Calculated properties

α-titanium [P63/mmc, #194]
functional: DFT-LDA
electronic DOS in a window of about ±0.4 eV centered on the Fermi energy: 1.272 states/eV per atom

Lu3InC [Pm-3m, #221]
functional: mBEEF
remark: doubtful: the average over energy may be far from the value at the Fermi level itself, and can even change the other way
electronic DOS in a window of about ±0.4 eV centered on the Fermi energy: 0.195 states/eV per atom

MoWCr4 [F-43m, #216], 1/1 superlattice
functional: vdW-DF-cx
electronic DOS in a window of about ±0.4 eV centered on the Fermi energy: 1.322 states/eV per atom

MgIrRuCoC [Pmm2, #25], 4/4 superlattice
functional: HSE03
electronic DOS in a window of about ±0.4 eV centered on the Fermi energy: 0.389 states/eV per atom